* CaTl2Si2 in P4mm, under biaxial strain of +1% in the (110) plane, other dimensions fixed: SevenNet-0 (machine-learned potential) strain energy per atom 1.510 meV/atom, average in-plane stress (tensile positive) 0.795 GPa
* CaMgNH in I41md, under biaxial strain of +1.5% in the (100) plane, other dimensions fixed: DFT-PBE strain energy per atom 2.937 meV/atom, average in-plane stress (tensile positive) 2.232 GPa
* tetragonal LaOCl in P4/nmm, -1.5% biaxial strain in the (001) plane: DFT-PBE strain energy per atom 3.403 meV/atom, average in-plane stress (tensile positive) -1.784 GPa
* EuZn2CSe in P3m1, -2% (0001) biaxial strain: MACE-MPA-0 (machine-learned potential) strain energy per atom 5.669 meV/atom, average in-plane stress (tensile positive) -2.611 GPa